## Ce-substituted ZrO2 (monoclinic, P21/c) with a Ce cation fraction of 6.25%, in-plane lattice fixed to the polar phase's (001) plane at +1% biaxial strain, most stable orientation of this phase, one Zr30Ce2O64 special quasirandom structure
HSE06 on r²SCAN+rVV10 geometries results
remark: not checked against measurements
theoretical band gap (counting any defect levels): 4.1 eV

## Si-site P at the commensurate tetragonal WSi2(110)/TiN(111) heterointerface, Ti-terminated on the TiN side, area per solute 0.71 nm², supercell with 4:9 surface cells, rotation angle 0.2°, in-plane strains in TiN of 1.2% and 0.4%
GGA-PBEsol results
remark: the same calculation in r2SCAN missed its lab check; an idealized interface, with no sites tried inside the TiN; the conductor would break within itself first
Rice-Wang change in the work of separation per solute atom (negative if embrittling) (solute on the TiN fracture surface): -0.13 eV